crystal & space group & system & theory & density of states within about 0.4 eV of the Fermi level [states/eV per atom] \\
\hline
Ga$_2$NAs & #160 & - & MS2 & 0.117 \\
CSi9 & I-4m2 & P substituting for Si (site 1 of 5), 1 in 45 & GGA-PBEsol & 0.104 \\